Calculated properties

PtTa<sub>2</sub>Te<sub>5</sub>Se in Cm / PET-OMat-S (machine-learned potential) (remark: doubtful: it includes the strain energy of another functional's geometry) / heat of formation -0.37 eV atom⁻¹
Ge<sub>2</sub>Bi<sub>2</sub>S<sub>2</sub>Te<sub>3</sub> in R3m, -0.8% biaxial strain in the (0001) plane / r2SCAN+rVV10 / lattice parameter a 4.097 Å / lattice parameter c 52.18 Å / theoretical density 6.635 g/cm3 / average distance from each atom to its closest neighbor 2.821 Å / shortest S–neighbor distance in the first coordination shell 2.558 Å / longest S bond length in the first coordination shell 2.721 Å
MnFe<sub>5</sub> in Amm2 / PBEsol+DMFT / long-time d-shell moment in the paramagnet (maximum over sites) 0.336 Bohr magnetons / maximum equal-time d-shell moment 2.053 Bohr magnetons / quasiparticle mass enhancement 1/Z 1.513
In<sub>6</sub>P<sub>4</sub>AsSb in P3m1, -1% biaxial strain in the (0001) plane / PET-MAD-S 1.6 (machine-learned potential) / energy relative to the unstrained structure 2.091 meV per atom / ⟨σ<sub>∥</sub>⟩ (tension positive) -1.232 GPa
HfCr<sub>4</sub>Al<sub>3</sub> in P4/mmm / DFT-LDA / magnetization M 1.18 μB per atom
AuSbO<sub>2</sub> in R-3m / hybrid DFT (HSE06) / mean density of states in a window of roughly ±0.2 eV centred on E<sub>F</sub> 0.606 states/eV per atom / mean magnitude of the group velocity on the Fermi surface 4.772 10⁵ m/s
MnFe<sub>5</sub>Pt<sub>2</sub> in I4/mmm / LAK / magnetization M 2.41 μB per atom
Rb<sub>2</sub>TeCl<sub>4</sub>Br<sub>2</sub> in I4/mmm, +0.8% uniaxial strain along [110] / hybrid DFT (HSE06) / calculated bandgap energy 2.99 eV